SrSnS₂ in No. 166
functional: GLLB-SC
computed VBM–CBM gap: 2.44 eV

Sc₂O₂Se in No. 164, -3% uniaxial strain along [0001]
functional: SevenNet-l3i5 (machine-learned potential)
E_strain: 5.840 meV atom⁻¹
longitudinal stress in uniaxial tension (+) or compression (−): -4.146 GPa

SrNi₂As₂ in No. 139, +3% biaxial strain in the (100) plane
functional: r2SCAN
remark: without LO-TO splitting
top zone-centre optical mode: 245 cm⁻¹

In₆P₃SbAs₂ in No. 12
functional: GAM
computed VBM–CBM gap: 0.00 eV

AsF4 in P1, at 1.5 GPa
functional: MACE-MPA-0+D3(BJ) (machine-learned potential)
lowest optical-branch frequency at the BZ center (negative for an imaginary mode): 57.35 cm⁻¹

Zr₂CrN in No. 166
functional: PBEsol
net magnetic moment μ: 0.42 μ_B/atom

BaSrSeSO₈ in No. 156
functional: HSE06+BSE
exciton binding energy (lowest direct state): 2.276 eV
refractive index at 589 nm including excitonic effects: 1.663

KHBr₂ in No. 166
functional: PBEsol
B_0: 10 GPa

MgMn₂Au₃ in No. 123
functional: PBEsol
remark: not the ground state
B_0: 119 GPa

delafossite PtCoO₂, -1.5% biaxial strain in the (10-10) plane
functional: HSE06
remark: without LO-TO splitting
top zone-centre optical mode: 813 cm⁻¹
experiment: unstrained PtCoO2 (delafossite, R-3m): highest zone-centre phonon 728 cm⁻¹ (A1g, highest of Raman-active modes only, Raman scattering)

VCuNi in No. 187, on the lattice of VPtNi
functional: vdW-DF
electronic density of states near the Fermi level (within about 0.2 eV): 1.073 states/eV per atom
⟨v_F⟩: 2.566 10⁵ m/s

Cd₂HgZnSe₃S in No. 25, -1.2% biaxial strain in the (001) plane
functional: HSE06
unit cell dimension a: 4.143 angstrom
unit-cell parameter b: 8.381 angstrom
c-axis lattice parameter: 6.072 angstrom
calculated density: 5.984 g/cc
average nearest-neighbor distance: 2.521 angstrom
minimum distance from Hg to its nearest neighbors: 2.645 angstrom

CsLiSe in No. 187
functional: PBEsol+D3
computed VBM–CBM gap: 2.17 eV

BaScIn₂ in No. 123
functional: PBEsol
lowest optical-branch frequency at the BZ center (negative for an imaginary mode): 75.81 cm⁻¹

K₄Pt₂SeS₃ in No. 5
functional: r2SCAN+SOC
remark: doubtful
hole effective mass (harmonic mean over directions): 1.692 m_0

Ti6N in P-31m, +1.5% biaxial strain in the (0001) plane, other dimensions held
functional: HSE06
remark: without LO-TO splitting
top zone-centre optical mode: 541 cm⁻¹

SrNiRuGe₂ in No. 22
functional: HSE06
average volume per atom: 18.4 A^3/atom

Fe₂Co₃Ge in No. 164, -2% uniaxial strain along [0001]
functional: PBEsol
average volume per atom: 11.1 A^3/atom

RuRh2Pt in I-4m2
functional: WC
electronic density of states near the Fermi level (within about 0.2 eV): 1.211 states/eV per atom
⟨v_F⟩: 4.399 10⁵ m/s

VW2N3 in Cm
functional: HISS+SOC
computed VBM–CBM gap: 0.00 eV

MnCo₂Pb in No. 225
functional: LDA
remark: without LO-TO splitting
top zone-centre optical mode: 238 cm⁻¹

Ca₂Mg₄Te₅S in No. 12
functional: PBEsol
remark: doubtful
effective mass of electrons: 0.33 m_0

HfTaNbCu in No. 216, on the lattice of HfTaNbIr
functional: HSEsol+SOC
computed VBM–CBM gap: 0.00 eV

Hf₂TiTe₆ in No. 164
functional: r2SCAN+rVV10+SOC
computed VBM–CBM gap: 0.00 eV